First-principles data

calcium hafnium gold germanide (CaHfAu$_{2}$Ge$_{2}$) (P$\bar{4}$m2, No. 115) / DFT-PBE / crystal density: 9.52 g cm⁻³ / ΔE vs. competing phases: 137 meV atom⁻¹ / atomization energy per atom: 4.13 eV atom⁻¹ / Fermi-level density of states: 0.004 per eV per atom
NaCu6As3 (Cm) / DFT-r2SCAN / crystal density: 6.10 g cm⁻³ / ΔE vs. competing phases: 24 meV atom⁻¹ / atomization energy per atom: 3.42 eV atom⁻¹ / Fermi-level density of states: 0.31 per eV per atom
CaCO$_{3}$ (P2$_{1}$/c, No. 14) / DFT-r2SCAN / crystal density: 2.77 g cm⁻³ / ΔE vs. competing phases: 7 meV atom⁻¹ / atomization energy per atom: 6.07 eV atom⁻¹ [observed: CaCO3 (R-3c): cohesive energy 2849.3 kJ/mol (298 K, standard enthalpy of atomisation); CaCO3 (phase not stated): density 2700 kg/m³ (biological mineral)]
CsAsTeO$_{6}$ (P312, No. 149) / r2SCAN+rVV10 / crystal density: 4.84 g cm⁻³ / ΔE vs. competing phases: -34 meV atom⁻¹ / atomization energy per atom: 4.06 eV atom⁻¹
TiNb2Zn (P42/mmc) / DFT-r2SCAN / crystal density: 7.42 g cm⁻³ / ΔE vs. competing phases: 71 meV atom⁻¹ / atomization energy per atom: 4.81 eV atom⁻¹ / Fermi-level density of states: 1.11 per eV per atom
barium hafnium fluoride (BaHfF$_{6}$) (R$\bar{3}$, No. 148) / DFT-r2SCAN / crystal density: 6.02 g cm⁻³ / ΔE vs. competing phases: 30 meV atom⁻¹ / atomization energy per atom: 5.87 eV atom⁻¹
Sb$_{2}$S$_{3}$ (R$\bar{3}$m, No. 166) / r2SCAN+rVV10 / crystal density: 4.63 g cm⁻³ / ΔE vs. competing phases: 76 meV atom⁻¹ / atomization energy per atom: 3.21 eV atom⁻¹ [observed: Sb2S3 (Pnma): cohesive energy 3.12 eV per atom (heats of formation); Sb2S3 (stibnite, Pnma): density 4.63 g/cm³ (specific gravity of mineral)]
LiOH·H$_{2}$O (Cm, No. 8) / r2SCAN+D4 / crystal density: 1.40 g cm⁻³ / ΔE vs. competing phases: 122 meV atom⁻¹ [observed: LiOH(H2O) (monoclinic, C2/m): density 1.51 g/cm³]